compound; case; theory; remark; result
amorphous SiBCN (hydrogen content 8 at.%, cell composition Si28B24N54C8H10); reaction Si-C + HF → Si-F + H-C of one molecule with one Si-C bond, one typical bond, r(Si–C) = 2.01 Å, CN(attacked Si) = 2 N + 2 C, CN(leaving C) = 4 Si, θ at C = 91°, 115°, 117° relative to the bond; r2SCAN+rVV10; "the glass is a bond-switching model; this glass's gap and easiest reactions may be those of defects; the molecule splits at another bond first"; zero-point vibrational energy correction to the reaction energy (isolated molecule and bare glass as reactants) 0.16 eV
Si(110), with one F on each top Si atom; etch step (*Si)(*SiF)2SiF + H(g) → (*SiF)2SiHF + *Si• (H• breaking the Si-Si back bond), 1.25 nm² cell; r2SCAN+rVV10; -; ZPE correction to ΔE_rxn (product relative to separated reactants) 0.19 eV
bare Au(111); reaction SiMe3(NMe2) → SiMe3* + NMe2* (dissociative adsorption), 1.16 nm² cell; r2SCAN+rVV10; a structure isn't fully relaxed; ZPE(product) − ZPE(separated reactants) -0.04 eV
clean bixbyite In2O3(111); ligand transfer O* + SF4 → O-SF3* + F*, which hands F to a top In atom (originally bonded to 5 O), lateral cell area of 1.78 nm²; r2SCAN+rVV10; "other bonds change too; the ligand ends on another atom"; ZPVE correction to ΔE_rxn (product relative to separated reactants) 0.01 eV